Computed values

## Y4AuGa12 (space group Im-3m), (111) surface
r2SCAN results
specific surface energy: 1.01 J m⁻²

## tetragonal Ag2BeSnSe4(102) (space group #121)
r2SCAN+rVV10 results
remark: perhaps lowered by a distortion
specific surface energy: 0.49 J m⁻²

## cubic MoZn7(100) (space group #225)
r2SCAN results
specific surface energy: 1.24 J m⁻²

## trigonal BaMn2F6(10-11) (space group #162)
r2SCAN+U results
specific surface energy: 0.43 J m⁻²

## cubic Ga8Sb7P(111) (space group #216)
r2SCAN results
specific surface energy: 0.71 J m⁻²

## hexagonal Th2NiP2(10-12) (space group #194), no spin
r2SCAN results
specific surface energy: 1.48 J m⁻²

## monoclinic Ca5MnO6(51-1) (space group #12)
r2SCAN results
specific surface energy: 0.75 J m⁻²

## GaPO4 (space group C2221), (101) surface
r2SCAN results
remark: perhaps lowered by a distortion
specific surface energy: 0.94 J m⁻²

## Ag3AsS4 (space group I-42m), (001) surface
r2SCAN results
specific surface energy: 0.26 J m⁻²

## HfTi3O8 (space group P2/c), (11-3) surface
r2SCAN+U results
specific surface energy: 1.13 J m⁻²

## Co2GeP (space group P21/c), (100) surface, no spin
r2SCAN results
specific surface energy: 1.84 J m⁻²

## Cu2SnSe2S (space group Cc), (110) surface
r2SCAN results
specific surface energy: 0.37 J m⁻²

## Al2TeSe2 (space group I41md), (110) surface
r2SCAN results
remark: may be polar
specific surface energy: 0.61 J m⁻²

## rhombohedral Co4AlGe3(01-12) (space group #146)
r2SCAN results
specific surface energy: 1.56 J m⁻²

## MgMo3S4 (space group P1), (001) surface
r2SCAN results
remark: may be polar
specific surface energy: 0.67 J m⁻²

## tetragonal Ba2AgInO4(110) (space group #123)
r2SCAN results
specific surface energy: 0.80 J m⁻²

## tetragonal Pb8Te(211) (space group #139)
r2SCAN results
specific surface energy: 0.26 J m⁻²

## K2LiGaF6 (space group Fm-3m), (210) surface
r2SCAN results
specific surface energy: 0.56 J m⁻²

## damiaoite (PtIn2), (110) face
r2SCAN results
specific surface energy: 0.97 J m⁻²

## orthorhombic butter of arsenic(013) (space group #19)
r2SCAN+rVV10 results
specific surface energy: 0.11 J m⁻²

## triclinic Bi3SbO7(110) (space group #2)
r2SCAN+rVV10 results
specific surface energy: 0.58 J m⁻²

## monoclinic Li3CuV4O12(110) (space group #5)
r2SCAN results
specific surface energy: 0.45 J m⁻²

## InSiS3 (space group P-31m), (0001) surface
r2SCAN results
specific surface energy: 0.03 J m⁻²

## orthorhombic Zr3Zn11(012) (space group #71)
r2SCAN results
specific surface energy: 1.52 J m⁻²